Computed values

- gaseous Rh(CH3O)3: PBE0-D3(BJ)//ωB97X-D3(BJ) ET − ES 28.2 kJ mol⁻¹